Density, by material and method

2H-NbSe2. Calculations give 6.21 g/cm³ with r2SCAN+rVV10, 5.91 g/cm³ with r²SCAN, 6.13 g/cm³ with r2SCAN+D4, 6.26 g/cm³ with optB88-vdW and 6.229 g/cm³ with r2SCAN+D3(BJ). Experiment gives 6.3 g/cm³ (2H).

C15 ZrFe2 (Fd-3m). Calculations give 7.53 g/cm³ with r²SCAN, 7.76 g/cm³ with PBE and 8.12 g/cm³ with PBEsol. In the lab it is 7.69 g/cm³.

Y3Au3Sb4 (I-43d). Calculations give 9.31 g/cm³ with r2SCAN+rVV10, 9.18 g/cm³ with r²SCAN, 9.26 g/cm³ with HSE06, 9.07 g/cm³ with PBE and 9.3 g/cm³ with r2SCAN0. Experiment gives 9.35 g/cm³ (directly measured density).

orthorhombic Ag2Se. Calculations give 7.939 g/cm³ with PBE, 8.56 g/cm³ with PBEsol, 8.42 g/cm³ with HSEsol, 8.26 g/cm³ with r2SCAN+D4 and 8.11 g/cm³ with r²SCAN. Experiment gives 8 g/cm³ and 8.24 g/cm³ (naumannite, calculated from X-ray cell).

UCu4Al8 (I4/mmm). Calculations give 6.078 g/cm³ with PBEsol and 6 g/cm³ with r²SCAN. In the lab it is 5.89 g/cm³ (CeMn4Al8 type, pycnometry).

anti-PbCl2-type Cs2S. Calculations give 3.9 g/cm³ with PBE, 3.994 g/cm³ with HSE06, 4.23 g/cm³ with r2SCAN+U+rVV10, 4.05 g/cm³ with r²SCAN and 4.258 g/cm³ with PBEsol. Experiment gives 4.15 g/cm³ (pycnometric) and 4.19 g/cm³ (direct density measurement).

H3B3O6 (Pnma). Calculations give 1.95 g/cm³ with r2SCAN+rVV10. In the lab it is 1.784 g/cm³ (orthorhombic, single crystal) and 1.78 g/cm³ (III, orthorhombic).

ZnCr2O4 (Fd-3m). Calculations give 5.38 g/cm³ with HSE06, 5.39 g/cm³ with r²SCAN, 5.43 g/cm³ with r2SCAN+rVV10, 5.27 g/cm³ with PBE and 5.36 g/cm³ with r2SCAN+U. In the lab it is 5.29 g/cm³ (298 K) and 5.3 g/cm³ (cubic, 288 K).

NaNd(SO4)2 (P-1). Calculations give 3.89 g/cm³ with r²SCAN. Experiment gives 3.85 g/cm³ (pycnometry) and 3.88 g/cm³ (X-ray density).

body-centered cubic Rb. Calculations give 1.646 g/cm³ with PBEsol, 1.5 g/cm³ with r²SCAN and 1.558 g/cm³ with PBE. Measurements give 1.532 g/cm³ (body-centered cubic), 1.53 g/cm³ (bc cubic, 293 K), 1.594 g/cm³ and 1.52 g/cm³ (printed as specific gravity).

monoclinic LaSc3(BO3)4 (C2/c). Calculations give 3.8 g/cm³ with r²SCAN. Experiment gives 3.8 g/cm³ (monoclinic, single crystal, undoped).

Cu4FeGe2S7 (C2). Calculations give 4.4 g/cm³ with r²SCAN. Measurements give 4.35 g/cm³ (monoclinic, X-ray density).